Simulation summary

| formula | symmetry | functional | remark | E_form [eV atom⁻¹] |
|---|---|---|---|---|
| AuCl6K2Y | Fm-3m | MS2 | doubtful: it includes the strain energy of another functional's geometry | -1.70 |
| Ge5STe4 | I4/mmm | PET-OMat-S (machine-learned potential) | - | -0.07 |
| MnCoP | Pnma | PBEsol | - | -0.72 |
| AgKNa2O2 | I4mm | PBE+D3 | - | -1.06 |
| CoNi2Si6 | P-3m1 | LDA | doubtful: it includes the strain energy of another functional's geometry | -0.53 |
| HfS4W | P-6m2 | PBEsol | doubtful: it includes the strain energy of another functional's geometry | -1.08 |
| Li2NbO6Ta | R-3 | PBEsol | doubtful: it includes the strain energy of another functional's geometry | -2.66 |
| VSbO5 | Amm2 | LDA | - | -2.00 |
| wurtzite BeSe | P63mc | rSCAN | doubtful: it includes the strain energy of another functional's geometry | -0.95 |
| Ba3Nb4Pb3S16 | C2/m | PET-OMat-S (machine-learned potential) | - | -1.04 |
| MoReS4 | R3m | LDA | doubtful: it includes the strain energy of another functional's geometry | -0.85 |
| Sb3ScSe2Te4 | R3m | MACE-MPA-0+D3(BJ) (machine-learned potential) | - | -0.49 |
| InN7Sc6 | R-3m | PBEsol | - | -1.76 |
| antiperovskite CInY3 | - | PBE | - | -0.58 |
| BiLiO6Pb2 | P4/mmm | MACE-MPA-0 (machine-learned potential) | - | -0.96 |
| Cu2Sb2Sr | P-3m1 | r2SCAN | - | -0.37 |
| C2NbSi | P6_3mc | SevenNet-l3i5 (machine-learned potential) | - | 0.06 |
| AlNbO6Sr2 | P4/mmm | PBE | - | -2.97 |
| InAl3O6 | Cm | LDA | doubtful: it includes the strain energy of another functional's geometry | -2.84 |
| BaCaO6Ti2 | P4/mmm | PBE | - | -3.09 |
| Li2PbSn | P4/mmm | PBE+D3 | - | -0.33 |
| Mg2Sc | I4_1/amd | PET-OMat-S (machine-learned potential) | - | 0.00 |
| LaLuO7Zr2 | Imma | PBEsol | - | -3.51 |
| O13Ti8 | R-3 | MACE-MPA-0 (machine-learned potential) | - | -3.08 |